Simulation summary

When a Zn atom (neighbours O at 1.89, 1.91, 1.98 and 2.38 Å; nearest metal Ga at 2.79 Å; 2.49 Å from the defect) at an O vacancy (charge +2; the missing O was bonded to 4 Zn; nearest metals Zn at 2.2 Å, Zn at 2.5 Å, Zn at 2.6 Å, Ga at 3.3 Å and Ga at 3.6 Å) in amorphous In-Ga-Zn-O (In:Ga:Zn = 1:1:2) is calculated with r2SCAN meta-GGA (remark: such values missed their lab check; a learned potential made the glass), the ⁶⁷Zn NQCC (C_Q) is 41.6 MHz and the asymmetry parameter η of the electric field gradient tensor is 0.40.